First-principles data

When intermetallic Ti2Al3 (C2/m) is calculated with DFT (r2SCAN), the mass per unit volume is 3.646 g cm⁻³, the mean nearest-neighbour (NN) spacing is 2.715 Å, the cell length a is 9.381 Å, the cell length b is 3.660 Å, the cell length c is 6.355 Å and the cell angle beta (conventional cell) is 132.5 deg.